DFT results

According to rev-vdW-DF2, Cu(111) with adsorbed CH3C(N)NC(CH2)O has a d(C_ads–Cu_surf), shortest of 2.10 angstrom, a d(O_ads–Cu_surf), shortest of 2.01 angstrom, a d(N_ads–Cu_surf), shortest of 1.91 angstrom, a longest carbon-carbon bond length in the adsorbate of 1.50 angstrom, a C–O bond length in the adsorbate of 1.30 angstrom and a longest intra-adsorbate C-N bond length of 1.37 angstrom.